DFT results

ωB97X-D3(BJ) run on gaseous BCl2(NH3)⁺, singlet, cation of: amminedichloroboron finished: B–Cl interatomic distance (central atom to ligand) = 1.699 Å, internuclear separation R(B–N) = 1.569 Å, θ_Cl-B-Cl = 128 °, chlorine–boron–nitrogen angle = 116 °